Formula  Space group  measured  Theory  Remark  Result
triclinic Cu2ZrO4  #2  -  r²SCAN  -  largest atomic moment 0.58 μB; lead of parallel spins over the best other order -48 meV per magnetic atom
orthorhombic Ni2InGaO5  #55  -  r²SCAN+U  -  largest atomic moment 1.69 μB; magnetisation 0.00 T; lead of parallel spins over the best other order -5 meV per magnetic atom
tetragonal Sr3PtN2S2  #115  -  r²SCAN  -  largest atomic moment 0.47 μB; magnetisation 0.00 T; size of the spin polarisation at Fermi level 0.00 %; lead of parallel spins over the best other order -35 meV per magnetic atom
tetragonal CsNiO2  #122  -  HSE  -  largest atomic moment 1.92 μB; magnetisation 0.00 T; lead of parallel spins over the best other order -249 meV per magnetic atom
trigonal Mn2TcO6  #162  -  r²SCAN  -  largest atomic moment 2.38 μB; magnetisation 0.00 T; lead of parallel spins over the best other order -87.9 meV per magnetic atom
Sc4Si  P-421c  -  r²SCAN  -  largest atomic moment 0.25 μB; magnetisation 0.21 T; size of the spin polarisation at Fermi level 71 %; lead of parallel spins over the best other order 9 meV per magnetic atom
monoclinic TiRu3B2  #6  -  r²SCAN  -  largest atomic moment 1.44 μB; magnetisation 0.06 T; size of the spin polarisation at Fermi level 18 %; lead of parallel spins over the best other order 5 meV per magnetic atom
RuIrTeO6  P21  -  r²SCAN+rVV10  -  largest atomic moment 0.64 μB; magnetisation 0.00 T; size of the spin polarisation at Fermi level 0.00 %
orthorhombic RuIrO4  #65  -  r²SCAN+rVV10  -  largest atomic moment 0.48 μB; magnetisation 0.00 T; size of the spin polarisation at Fermi level 0.00 %; lead of parallel spins over the best other order -14.5 meV per magnetic atom
rhombohedral La7LuCu6O21  #148  -  r²SCAN+U  -  largest atomic moment 0.83 μB; magnetisation 0.00 T
tetragonal CaFeGe  #129  -  r²SCAN  -  largest atomic moment 2.87 μB; magnetisation 0.00 T; size of the spin polarisation at Fermi level 0.00 %; lead of parallel spins over the best other order -172 meV per magnetic atom
Mn2SnGe  P-6m2  -  r²SCAN  -  largest atomic moment 3.45 μB; magnetisation 1.01 T; size of the spin polarisation at Fermi level 6 %; lead of parallel spins over the best other order 103 meV per magnetic atom
CrZn3P4  P1  -  r²SCAN+rVV10  the magnetic order is undecided  largest atomic moment 2.70 μB; magnetisation 0.07 T; size of the spin polarisation at Fermi level 24 %; lead of parallel spins over the best other order -83 meV per magnetic atom
orthorhombic Li5VP3  #44  -  r²SCAN  -  largest atomic moment 1.03 μB; magnetisation 0.08 T; lead of parallel spins over the best other order 2 meV per magnetic atom
monoclinic Ge2VO6  #15  -  r²SCAN+U  -  largest atomic moment 0.80 μB; magnetisation 0.10 T; lead of parallel spins over the best other order 1 meV per magnetic atom
monoclinic VCrCo2Si2  #11  -  GGA-PBEsol  -  largest atomic moment 1.50 μB; magnetisation 0.00 T; size of the spin polarisation at Fermi level 0.00 %; lead of parallel spins over the best other order -15 meV per magnetic atom
tetragonal Li2Ni5MnO8  #91  -  r²SCANh  the magnetic order is undecided  largest atomic moment 2.63 μB; magnetisation 0.25 T; lead of parallel spins over the best other order -64 meV per magnetic atom
tetragonal Zr2AgSi  #140  -  r²SCAN  the magnetic order is undecided  largest atomic moment 0.11 μB; magnetisation 0.07 T; size of the spin polarisation at Fermi level 7 %; lead of parallel spins over the best other order 2 meV per magnetic atom
monoclinic MnScThO5  #7  -  r²SCAN+U  the magnetic order is undecided  largest atomic moment 3.34 μB; magnetisation 0.00 T; lead of parallel spins over the best other order -1 meV per magnetic atom
Fe2Ru3Al  Cmmm  -  r²SCAN  -  largest atomic moment 3.10 μB; magnetisation 0.00 T; size of the spin polarisation at Fermi level 0.00 %; lead of parallel spins over the best other order -43 meV per magnetic atom
trigonal Nb6Mn6BeSi3As2  #143  -  r²SCAN  -  largest atomic moment 3.05 μB; magnetisation 0.00 T; size of the spin polarisation at Fermi level 1 %; lead of parallel spins over the best other order -34.6 meV per magnetic atom
hexagonal Zn2FeScO5  #194  -  r²SCAN+U  -  largest atomic moment 3.76 μB; magnetisation 0.00 T; lead of parallel spins over the best other order -237 meV per magnetic atom
NaLi4Sc6Cr3O6(CO3)10  P-1  -  r²SCAN  -  largest atomic moment 2.31 μB; magnetisation 0.00 T; lead of parallel spins over the best other order -168 meV per magnetic atom
monoclinic MnPd  #14  MnPd (P4/mmm): ordered moment = 4.4 μB (for Mn, neutron diffraction)  r²SCAN  -  largest atomic moment 4.09 μB; magnetisation 0.00 T; size of the spin polarisation at Fermi level 0.00 %; lead of parallel spins over the best other order -124 meV per magnetic atom